an O vacancy near the interface of amorphous HfO2 on amorphous Al2O3, 5.0 Å into the amorphous Al2O3 from interface 1, total charge 0, reaction: the O vacancy + H2 → 2 H on its cations / HSE06 (remark: one path at one site in one model; may include a change elsewhere in the stack; not checked against measurements) / E_a,fwd: 0.40 eV / activation energy of the reverse reaction: 3.49 eV / reaction energy: -3.09 eV
PbS (lead(II) sulfide) (space group Fm-3m), (110) cleavage, both surfaces Pb–S terminated, initial interplanar distance 2.11 Å at the cleavage plane / r2SCAN (remark: on a k-mesh that may miss the band edges) / theoretical E_g in the large-separation limit of rigid cleavage: 0.74 eV
In-doped wurtzite GaN with In on 16.7% of cation sites, σ = 0, single SQS configuration, Ga40In8N48 / HSE06 (remark: this method missed its lab check) / theoretical bandgap energy (counting any defect levels): 2.61 eV
diamond cubic Si (space group Fd-3m), Pd on Si's site, net spin 1 μB at charge +1 and 0 μB at charge 0 / HSE06 (remark: the spin is unsure; such energies were too low in their lab check) / E_em for electron capture at q = +1 (vertical, if radiative): 0.62 eV / vertical photoionisation energy for electron release from charge state 0: 0.98 eV / vertical luminescence energy for valence-band hole capture, initial defect charge 0: 0.16 eV / vertical optical ionization energy, hole to the valence band, initial charge state +1: 0.52 eV
freestanding Hf0.5Zr0.5O2 membrane with (001) faces and 6 cation layers, derived from the polar oIII polymorph (Pca2_1), polar axis c, Hf and Zr in alternate planes, with 2 × (O replaced by NH) on each face per 26 Å² cell, faces named by its polarization as cut / HSE06 on r²SCAN+rVV10 geometries (remark: not checked against measurements; the film left that phase as it relaxed, and what it became depends on the search) / surface excess energy per unit area, averaged over the top and bottom surfaces and referenced to the crystal and free NH3 and H2O at 0 K: 2.508 J m⁻² / relative energy (references: monoclinic P21/c bulk, free NH3 and free H2O, 0 K): 757.1 meV per cation
pristine Ru(0001), C atom (bonded to H, 2 C and Hf, and to Ru of the surface; one of 5 alike) of intact adsorbed HfCp2Me2, surface coverage 0.99 nm⁻² / r²SCAN ΔSCF on r²SCAN+rVV10 geometries (remark: its lab check passed, but had no case like this; at best metastable, as a reacted form is lower) / C 1s binding energy (referenced to the Fermi level, calibrated to one measured line): 284.75 eV
gas-phase dissociative ionization e⁻ + GeH3(OtBu) → GeH2(OtBu)⁺ + H + 2 e⁻ / PBE0-D3(BJ)//ωB97X-D3(BJ) (remark: not checked against measurements) / thermodynamic threshold energy at 0 K: 10.34 eV
Ge (germanium) (space group Fd-3m), Ge primary knock-on atom (PKA), 144-atom simulation box at 0 K, one trajectory at recoil energy 27.1 eV, 4 bonded Ge neighbours, knock-on along [0.69 1 -0.38] at 54° to the direction towards one of them, Ge atom 4.5 Å forward along the recoil axis and 1.3 Å off it / RPBE on r²SCAN geometries (remark: not checked against measurements) / max. PE over trajectory frames (perfect lattice taken as zero): 17.76 eV
V_O near the Al2O3/GaN(0001) interface, 0.8 Å into the amorphous Al2O3 from interface 1, the Ga face, (0001), of GaN against Al2O3, total charge +1, reaction: H in the O vacancy → the vacancy + H on a nearby anion / HISS (remark: one path at one site in one model; the products have a lower arrangement; not checked against measurements) / activation energy of the reverse reaction: 0.81 eV / reaction energy: 1.78 eV
free pair of neutral nickel and germanium atoms, lowest unrestricted SCF solution located / scalar-relativistic r²SCAN / net number of unpaired electrons at 0.25 Å: 2 / net number of unpaired electrons at 0.3 Å: 2 / net number of unpaired electrons at 0.35 Å: 2 / net number of unpaired electrons at 0.4 Å: 2 / net number of unpaired electrons at 0.45 Å: 0.00 / net number of unpaired electrons at 0.5 Å: 2
IrH_ad → Ir_ad + H_ad on IrAl (110) (Al/Ir termination) / harmonic transition-state theory on r²SCAN+rVV10//rev-vdW-DF2 (remark: the same calculation in rev-vdW-DF2 missed its lab check on barriers) / log₁₀ of the forward rate constant k_f (s⁻¹) at 200 °C: 13.0 / log₁₀ of the forward rate constant k_f (s⁻¹) at 300 °C: 13.1 / log₁₀ of the forward rate constant k_f (s⁻¹) at 400 °C: 13.1 / 300 °C reverse rate constant per site at unit coverages, log10(k/s⁻¹): 11.6
H3O⁺-mediated Si–O bond hydrolysis in SiF3–OSi(OH)3 (SiO2 cluster model) in aqueous solution, 1 M etchant, 3 more waters treated explicitly, associative channel / ωB97M-V/SMD//B3LYP-D4 (remark: this method missed its lab check; the change with temperature is unreliable; probably too high, as the hydronium must stay beside the bond) / Gibbs free energy barrier at 80 °C (largest rise from the reactants or any preceding minimum): 80.9 kJ/mol / log10(k_Eyring/s⁻¹) per bond at 80 °C with 1 mol/L etchant: 0.9 / Gibbs free energy barrier at 160 °C (largest rise from the reactants or any preceding minimum): 99.9 kJ/mol / log10(k_Eyring/s⁻¹) per bond at 160 °C with 1 mol/L etchant: 0.9
In2O3 (Ia-3) with Mo on 6.25% of the In sites (1.9×10²¹ cm⁻³), periodic array of neutral dopants, site beside 6 O, at the undoped r2SCAN lattice, site symmetry -3, no spin-orbit coupling / LAK on r²SCAN geometries (remark: not checked against measurements; another form is close in energy, and other methods may prefer it; one dopant per cell can't show mixed charge states; dopant states pin the Fermi level, so the carrier count is an estimate) / free electrons per dopant: 0.06
gas-phase reaction Si(CH3)3(N(CH3)2) + Si(NH2)(OSiH3)3 → Si(CH3)3(NH2) + Si(OSiH3)3(N(CH3)2), second reactant: a molecular model of an amino group on oxide; surface modeled: silicon oxynitride / ωB97X-D3(BJ) / entropy of activation at 298 K and 1 bar (singlet pathway, from separated reactants): -279.4 J/(mol K) / zero-point energy correction to the activation enthalpy from separated reactants (singlet pathway): 19.1 kJ/mol
gas-phase dissociation SiMe3(NCO)⁻ → SiMe3 + NCO⁻ / ωB97M-V//ωB97X-D3(BJ) (remark: not checked against measurements; the ion is at best metastable; a dipole-bound anion wouldn't show in this basis) / energy of dissociation at 0 K: 1.29 eV
Cl_O defect in amorphous Ga2O3, charge -1, as a chloride ion, with two electrons trapped near it, with Cl bonded to Ga at 2.24 Å, Ga at 2.34 Å / r2SCAN (remark: a learned potential made the glass) / wavenumber of the highest harmonic normal mode of the defect in a frozen host: 328 cm^-1 / Bader charge on that Cl atom: -0.65 e
Mo on W's site in amorphous W2C, mean over sites / r2SCAN (remark: not checked against measurements; a learned potential made the glass; sites were chosen for an easy hop of the host's atom) / attractive interaction energy with a neighbouring W vacancy (negative if repulsive): 0.02 eV / E_m into a neighbouring V_W: 0.75 eV / E_a(vacancy hop) − E_a(W self-hop), from barrier difference minus vacancy binding: -0.11 eV
one Pt atom on free-standing graphene with a single C vacancy, at 2% biaxial tension / rev-vdW-DF2 on r²SCAN+rVV10 geometries (remark: not checked against measurements; leaving the opening costs more) / barrier to cross the sheet from its landing position: 2.47 eV
low-density a-InGaZnO4 model with ρ = 4.75 g·cm⁻³, Ga atom (neighbours O at 1.80, 1.86 and 1.88 Å; nearest metal Zn at 2.79 Å; 1.78 Å from the defect) with the most spin in its sphere at an O vacancy (charge +1; the missing O was bonded to 2 In and 1 Ga; nearest metals Ga at 1.8 Å, In at 2.3 Å, In at 2.6 Å, Zn at 2.7 Å and Ga at 3.1 Å) / LAK on r²SCAN geometries (remark: a learned potential made the glass; this form is never the stable one in HSE06) / atomic s spin population ρ_s in the PAW sphere: 0.093 electrons / p-projected spin density integrated over the atomic PAW sphere: 0.095 electrons / local d spin magnetization in the PAW sphere: 0.005 electrons
α-cristobalite SiO2(101) with 4.9 single Si-OH groups per nm², reaction O-InMe2* + O3 → O-InMe(OOOMe)* (oxidant's insertion; following O-H* + InMe3 → O-InMe2* + CH4; the grafted In is bonded to one O and one OH of the surface), surface cell area 1.63 nm² / r²SCAN+rVV10 / Bader charge on the reacting In atom in the transition state: 1.61 e / Bader charge on the reacting C atom in the transition state: -0.13 e
pristine W(110), ordered monolayer of the alkyne C14H26 (R-C≡CH → RCC* + ½ H2, R = dodecyl), grafting density 4.04 molecules/nm², 2 per simulation cell / optB88-vdW on rev-vdW-DF2 geometries (remark: this kind of calculation missed its lab check; such changes were mostly too negative; noisy by about 0.05 eV) / coating-induced work function change: -1.06 eV
HfF4 in its bulk form (space group C2/c), etch reaction HfF4(s) + 4 HNMe2(g) → Hf(NMe2)4(g) + 4 HF(g) / HSE06-D3(BJ)//r²SCAN+rVV10 (remark: only r2SCAN+rVV10 has a lab check's verdict) / overall reaction energy, normalized per atom removed: 6.89 eV
gas-phase dissociation InH3(SMe2)⁻ (in loosely held pieces) → InH2(SMe2)⁻ + H / ωB97M-V//ωB97X-D3(BJ) (remark: not checked against measurements) / energy of dissociation at 0 K: 2.33 eV
a-InGaZnO (In:Ga:Zn = 5:1:6), O atom (neighbours Zn at 1.96 Å (which has 4 O), Zn at 1.99 Å (4 O), In at 2.05 Å (5 O); 3.53 Å from the defect) at an O vacancy (charge 0; the missing O was bonded to 2 In and 1 Ga; nearest metals Ga at 1.5 Å, In at 1.8 Å, Zn at 3.2 Å, In at 3.3 Å and Zn at 3.4 Å), broadened by 1 eV, energy scale aligned to the experimental peak of ZnO / LAK with a full core hole on r²SCAN geometries (remark: not checked against measurements; a learned potential made the glass; includes a lasting rearrangement of the glass) / σ_peak (O K-edge absorption, 1st of 4 peaks): 0.95 Mb / maximum cross-section σ_max of O K-edge absorption peak 2 of 4: 0.79 Mb / absolute height of the 3rd of 4 oxygen K-edge absorption peaks: 0.49 Mb / oxygen K-edge X-ray absorption cross section at peak 4 of 4: 0.46 Mb
elementary step C2H2* → CHC* + H* on the Si-terminated (011) surface of MnP-type RhSi (axes b < a < c) / optB88-vdW//rev-vdW-DF2 (remark: the same calculation in rev-vdW-DF2 missed its lab check) / reaction barrier measured from the adsorbed reactant: 1.38 eV / E_a,app (from the gas-phase reactant): -0.75 eV
gaseous TaO(OMe)2, name: dimethoxooxotantalum / ωB97M-V without VV10//ωB97X-D3(BJ) (remark: not checked against measurements) / isotropic static electronic polarizability: 12.2 Å³
Pd1 Sn1 Y1 (space group Pnma), after r2SCAN structural relaxation, unit cell with b < a < c / r2SCAN / ballistic conductance per unit area across the (111) plane: 0.428 ×10¹⁵ S/m²
clean α-Al2O3(0001) surface, surface Al atom (bonded to 3 O, and to S of the adsorbate; 0.6 Å above the adsorbate-free surface's top heavy atom) beside reacted H2S (split into SH (on Al) and H (on O)), surface coverage 0.73 nm⁻² / PBEsol ΔSCF on r²SCAN+rVV10 geometries (remark: its lab check passed, but had no case like this; its calibration, in a metal, may not carry over; other products may be lower) / Al 2p3/2 XPS peak position on a binding-energy scale zeroed at the adsorbate-free surface's vacuum level and calibrated with one measured line: 78.28 eV
amorphous Si3N4 film surface with NH2 and NH site densities of 4.3 and 4.3 nm⁻², respectively, tricarbonyl(trimethylenemethane)ruthenium adsorbed on a full inhibitor layer of CF3COOH (bound by CF3COOH + NH2* → C2O2F3* + NH3; 3.4 per nm²), 1.16 nm² surface unit cell / optB88-vdW//r²SCAN+rVV10 (remark: not checked against measurements; one patch of a glass that a learned potential made; the slab has a lower form) / adsorption energy of the intact molecule, negative when bound: -0.74 eV
bare Mo(110) surface, reaction Hf(MeCp)2Me(OMe) → Hf(MeCp)2Me* + OMe* (Hf(MeCp)2Me(OMe) = methoxo(methyl)bis(methylcyclopentadienyl)hafnium), 1.12 nm² surface unit cell / optB88-vdW//r²SCAN+rVV10 (remark: r2SCAN+rVV10 missed its lab check on barriers; a higher saddle may lie on the way; crowded by its periodic images; the adsorbed molecule has a nearly broken bond) / activation energy E_a referenced to the adsorbed state: 0.71 eV
diffusion of the Al vacancy in bulk Al3Sc / RPBE (remark: the same calculation in r2SCAN missed its lab check) / barrier to migration: 0.91 eV
bare monoclinic HfO2(-111) slab, one impact of a neutral 50 eV Ar atom, incident along the normal, aimed at a point 0.1 Å from the highest atom, which is O, on a line that passes 0.10 Å from O at the top and 1.82 Å from Hf 0.9 Å below the top, slab at 0 K, at the moment of the greatest force on the projectile / r²SCAN+rVV10 on r²SCAN geometries (remark: not checked against measurements; one trajectory, not a mean) / potential energy relative to the slab at rest and the projectile at infinity: 23.03 eV